DFT results

Al3N2P (Cm), neutral P vacancy (site 1 of 2), 36-atom cell by r²SCAN -> total magnetic moment per cell 1 μ_B, maximum site-projected spin moment 0.064 μ_B